Computed values

Q: What does r2SCAN with HSE06 band edges give for Si vacancy in HP2-SiS2 (P21/c) (site 4e at 0.06 0.14 0.34)?
A: The ε(+/2+) − Ev is 0.70 eV, the Ec − ε(+/2+) is 3.17 eV, the ε(0/+) − Ev is 1.00 eV, the Ec − ε(0/+) is 2.86 eV, the ε(2-/0) − Ev is 2.75 eV and the Ec − ε(2-/0) is 1.12 eV.

Q: What does r2SCAN+rVV10 with HSE06 band edges give for a fluorine atom occupying a selenium lattice site (F_Se) in Sc₂GeSe₄ (Fd3̄m, no. 227)?
A: The ε(0/+) − Ev is 1.22 eV and the Ec − ε(0/+) is 0.03 eV.

Task: estimate the r2SCAN with HSE06 band edges result for an indium atom occupying a zinc lattice site (In_Zn) in cubic spinel ZnAl₂S₄ (in the growth environment that most promotes this defect).
Answer: ΔHf (EF = E_VBM + Eg/2) -0.01 eV

Task: estimate the r²SCAN result for the (101) surface of tetragonal LaOF (P4/nmm) (ending in OF over La).
Answer: specific surface energy 0.7 J m-2

Task: estimate the HSE06 result for the (111̄) surface of Sr₃CuRhO₆ (C2/c, no. 15) (Sr-terminated, with Sr and 2 O beneath, from the bulk band edges).
Answer: electron affinity (EA) 2.2 eV

Q: What does r²SCAN give for the copper-sulfur pair (Cu_Zn–S_O) in B4 ZnO (remark: Cu_Zn–S_O can rearrange into a lower defect)?
A: The E_bind ((Cu_Zn-S_O)⁺ formed from Cu_Zn⁺ + S_O⁰, > 0 is attractive) is 0.44 eV and the E_bind ((Cu_Zn-S_O)⁰ formed from Cu_Zn⁰ + S_O⁰, > 0 is attractive) is 0.34 eV.

Q: What does r2SCAN+rVV10 with HSE06 band edges give for a rubidium vacancy (V_Rb) in RbI₃ (Pnma, no. 62)?
A: The ε(-/0) − Ev is 0.78 eV and the Ec − ε(-/0) is 1.80 eV.

Task: estimate the r²SCAN result for the (011) surface of Gd₅Y₃O₁₂ (I2₁2₁2₁, no. 24) (GdO₃-terminated, with GdY, GdO₃ and GdO₂ beneath, from the bulk band edges).
Answer: electron affinity (EA) 0.7 eV

Task: estimate the DD-RSH-CAM result for Nb on Hf's site in BaHf2O5 (C2/m) (site 4i at 0.46 0 0.29) (remark: further charges may be stable).
Answer: ε(0/+) − Ev 4.35 eV, Ec − ε(0/+) 2.15 eV, ε(-/0) − Ev 5.57 eV and Ec − ε(-/0) 0.93 eV

Q: What does r2SCAN+rVV10 give for the (001) surface of Al2BiAs (I-42d) (ending in half a plane of Al over BiAs)?
A: The calculated band gap at the surface is 0.88 eV.

Q: What does r²SCAN give for the random-alloy phase of Ti₀.₇₅V₂.₂₅B₄ (Immm, no. 71)?
A: The cell volume per atom is 9 Å³/atom.

Task: estimate the r²SCAN result for the (100) surface of D03 Cu₃Al (terminated by a half-occupied layer of Cu, with CuAl beneath).
Answer: isotropic surface stress f (tensile positive) 0.7 N/m

Q: What does HSE06 on a learned potential's paths give for arsenic interstitial migration in CuAu-ordered GaSb₀.₅As₀.₅ (P4̄m2, no. 115) (path: the easiest)?
A: The barrier height for migration is 0.97 eV.

Task: estimate the r²SCAN result for the (101) surface of λ-LaBO₃ (terminated by 2 O, with La beneath, from the bulk band edges).
Answer: electron affinity (EA) 0.6 eV

Q: What does r²SCAN give for the (100) surface of La₂Ag₃InGa₄ (P4̄m2, no. 115) (LaAg₂Ga₂-terminated, with LaAgInGa₂ beneath)?
A: The electron work function is 3.9 eV.

Task: estimate the r2SCAN+rVV10 with HSE06 band edges result for Te on Cd's site in Cd7ZnTe8 (F-43m) (site 4a at 0 0 0) (remark: further charges may be stable).
Answer: photoluminescence linewidth at room temperature for recombination of a conduction-band electron with the defect in charge state +1 0.31 eV